DFT results

| compound | space group | theory | result |
|---|---|---|---|
| samarium nickel silicide (SmNi2Si2) | I4/mmm | r2SCAN | mean Bader basin volume (Sm) 17.0 Å³; mean Bader basin volume (Ni) 13.9 Å³; mean Bader basin volume (Si) 15.7 Å³ |
| MgZr7 | Fm-3m | r2SCAN | mean Bader basin volume (Mg) 7.1 Å³; mean Bader basin volume (Zr) 25.3 Å³ |
| cobalt nickel silicide (CoNiSi) | Pnma | r2SCAN | mean Bader basin volume (Co) 10.9 Å³; mean Bader basin volume (Ni) 10.5 Å³; mean Bader basin volume (Si) 10.1 Å³ |
| Na4PbO4 | P-1 | r2SCAN | mean Bader basin volume (Na) 9.1 Å³; mean Bader basin volume (Pb) 20.1 Å³; mean Bader basin volume (O) 20.3 Å³ |
| BaRuAsF | P4/nmm | r2SCAN | mean Bader basin volume (Ba) 24.5 Å³; mean Bader basin volume (Ru) 18.9 Å³; mean Bader basin volume (As) 23.9 Å³; mean Bader basin volume (F) 14.9 Å³ |
| magnesium iron germanide (MgFeGe4) | I4/mcm | r2SCAN | mean Bader basin volume (Mg) 5.8 Å³; mean Bader basin volume (Fe) 13.1 Å³; mean Bader basin volume (Ge) 19.9 Å³ |
| Zr2MoO4(PO4)2 | Pbcn | r2SCAN | mean Bader basin volume (Zr) 10.2 Å³; mean Bader basin volume (Mo) 11.6 Å³; mean Bader basin volume (P) 2.8 Å³; mean Bader basin volume (O) 17.9 Å³ |
| intermetallic YTi2Ga2 | I4/mmm | r2SCAN | mean Bader basin volume (Y) 16.6 Å³; mean Bader basin volume (Ti) 14.8 Å³; mean Bader basin volume (Ga) 26.1 Å³ |
| Na3Ba2SrAs2P | Amm2 | r2SCAN+rVV10 | mean Bader basin volume (Na) 10.4 Å³; mean Bader basin volume (Ba) 30.2 Å³; mean Bader basin volume (Sr) 22.2 Å³; mean Bader basin volume (As) 45.9 Å³; mean Bader basin volume (P) 48.6 Å³ |
| barium silver zinc germanide (Ba2AgZn3Ge4) | P-4m2 | r2SCAN | mean Bader basin volume (Ba) 25.6 Å³; mean Bader basin volume (Ag) 21.3 Å³; mean Bader basin volume (Zn) 17.1 Å³; mean Bader basin volume (Ge) 24.0 Å³ |
| AcCrOSe2 | C2/m | r2SCAN | mean Bader basin volume (Cr) 10.7 Å³; mean Bader basin volume (Ac) 22.1 Å³; mean Bader basin volume (O) 13.1 Å³; mean Bader basin volume (Se) 27.8 Å³ |
| Sr4Sb2N | I4/mmm | r2SCAN+rVV10 | mean Bader basin volume (Sr) 20.5 Å³; mean Bader basin volume (Sb) 57.3 Å³; mean Bader basin volume (N) 19.5 Å³ |
| strontium palladium arsenide (SrPd3As2) | C2/m | r2SCAN | mean Bader basin volume (Sr) 18.5 Å³; mean Bader basin volume (Pd) 18.2 Å³; mean Bader basin volume (As) 20.7 Å³ |
| AgCdAsTe3 | Cc | r2SCAN+rVV10 | mean Bader basin volume (Ag) 23.2 Å³; mean Bader basin volume (Cd) 23.2 Å³; mean Bader basin volume (As) 23.9 Å³; mean Bader basin volume (Te) 35.4 Å³ |
| Ca2TaMoO6 | C2/m | r2SCAN+U | mean Bader basin volume (Ca) 12.0 Å³; mean Bader basin volume (Ta) 8.8 Å³; mean Bader basin volume (Mo) 12.1 Å³; mean Bader basin volume (O) 13.2 Å³ |
| CaSO3 | Ama2 | r2SCAN | mean Bader basin volume (Ca) 12.3 Å³; mean Bader basin volume (S) 12.1 Å³; mean Bader basin volume (O) 15.1 Å³ |